Computed values

Experimentally, CdSe (P63mc) has a band gap of 1.7 eV (bulk). We ran HSE06 hybrid DFT on cadmoselite (CdSe) and found that its theoretical E_gap is 1.3 eV.

We ran PW91 on a two-dimensional crystal of SnSe (-2% biaxial strain in its plane) and found that its hole effective mass mh* harmonically averaged over directions is 0.097 m₀, its E(ε) − E(0) is 7.366 meV atom⁻¹ and its average in-plane stress (tensile positive) is -1.212 N/m.

When YScO3 [P2/m] is calculated with DFT (PBE), the minimum pair distance r_min around Sc sites is 2.030 angstrom.

We ran HSE06 hybrid DFT on Al2AsSb [Pmn21] (-1.5% uniaxial strain along [010]) and found that its theoretical Eg (direct) is 1.632 eV.

We ran GFN1-xTB (tight binding) on HfTi3O8 [Cmmm] (-1.5% biaxial strain in the (100) plane) and found that its volume is 9 A^3/atom.

When Ge2STe [Cm] is calculated with MACE-MPA-0 (machine-learned potential), the volume is 25 A^3/atom.

When TiSi [P63/mmc] is calculated with DFT (PBEsol), the electronic density of states near the Fermi level (within about 0.2 eV) is 0.266 states/eV per atom and the total energy with respect to the Cmmm structure is 560.8 meV atom⁻¹.

We ran DFT (PBEsol) on W2MoO9 [Cmmm] (-1.6% biaxial strain in the (001) plane) (remark: doubtful: the gap is so narrow that the bands may be inverted) and found that its hole effective mass mh* harmonically averaged over directions is 1.857 m₀.

We ran rev-vdW-DF2 on Mg2Sb2Te5 [P-3m1] (on the lattice of Cd2Sb2Te5) and found that its theoretical E_gap is 0.2 eV.

We ran PBE+D3(BJ) on Na2KTe3 [P-62m] and found that its electronic density of states near the Fermi level (within about 0.4 eV) is 0.429 states/eV per atom.

When NaCuCl2 [Amm2] is calculated with DFT (PBEsol), the hole effective mass mh* harmonically averaged over directions is 1.753 m₀.

We ran rSCAN on CdSiSe2 [P-6m2] and found that its theoretical E_gap is 0.0 eV.

When rock-salt NbN is calculated with DFT (PBEsol), the electronic density of states near the Fermi level (within about 0.2 eV) is 0.490 states/eV per atom and the avg. Fermi velocity vF is 8.429 10⁵ m/s.

When AlW7 [Cmmm] is calculated with r2SCAN meta-GGA, the electronic density of states near the Fermi level (within about 0.2 eV) is 0.409 states/eV per atom.

We ran DFT (PBE) on spinel MgCr2O4 (on the lattice of MgTi2O4) and found that its magnetization M is 0.9 μ_B/atom.

We ran GW (G₀W₀@PBE) on GeSnO4 [Cmmm] and found that its theoretical E_gap is 2.5 eV.

We ran DFT (PBEsol) on SiGeO4 [P1] (at 2 GPa) (remark: doubtful) and found that its hole effective mass mh* harmonically averaged over directions is 2.931 m₀.

When WS3 [Pm-3m] (+1.5% biaxial strain in the (001) plane) is calculated with GFN1-xTB (tight binding), the lowest zone-center optical phonon frequency (negative if imaginary) is -38.24 cm-1.

We ran HSE06 hybrid DFT on tetragonal PbTiO3 [P4mm] and found that its theoretical Eg (direct) is 3.559 eV.

When TaO2 [I41/amd] (at 6 GPa) is calculated with DFT (PBEsol), the electronic density of states near the Fermi level (within about 0.2 eV) is 0.211 states/eV per atom and the ΔH relative to the rutile-type structure is -1.540 meV atom⁻¹.

We ran PBE+D3(BJ) on NbSbI [R3m] and found that its volume is 26 A^3/atom.

We ran PET-OMAD-S (machine-learned potential) on La2PbS4 [I-42d] (-2.4% biaxial strain in the (110) plane, other dimensions held) and found that its E(ε) − E(0) is 11.88 meV atom⁻¹ and its ⟨σ∥⟩ (tension positive) is -3.591 GPa.

When Sn2Ge5C [P3m1] is calculated with DFT (PBE), the E_form is 0.3 eV per atom.

We ran r2SCAN meta-GGA on Rb2NaAgTi2O6 [C2] (+6.75% shear strain between [001] and [010]) and found that its E(ε) − E(0) is 5.538 meV atom⁻¹ and its shear stress is 1.790 GPa.